Calculated properties

[r2SCAN with spin–orbit coupling] Ca3TeSe2 (space group P-3m1), holes: highest power factor over relaxation time (300 K) = 3.3 ×10¹⁰ W/(m K² s), highest power factor over relaxation time (600 K) = 7.9 ×10¹⁰ W/(m K² s), highest power factor over relaxation time (900 K) = 13 ×10¹⁰ W/(m K² s)
[DFT-r2SCAN] YNiSi (space group Pnma, no. 62): phonon-limited resistivity at 300 K = 43 μΩ cm